Calculated properties

Compound  Space group  Method  Heat of formation [eV per atom]
CdBeS2  Pna21  r2SCAN+rVV10  -0.99